First-principles data

Q: What does r2SCAN+rVV10 give for the reaction Te-O + NH3 → Te-NH2 + H-O of one molecule with one Te-O bond in amorphous TeO2 network (product structure from scission of a representative 1.99 Å bond in a 126° Te–O–Te bridge, target Te originally bound to 4 O, departing O to 2 Te) (remark: a learned potential made the glass; other bonds change too)?
A: The distance from the attacked Te to the leaving O is 3.46 Å, the distance from the attacked Te to the molecule's N is 1.99 Å, the distance from the molecule's N to the transferred H is 2.63 Å and the distance from the leaving O to the transferred H is 1.00 Å.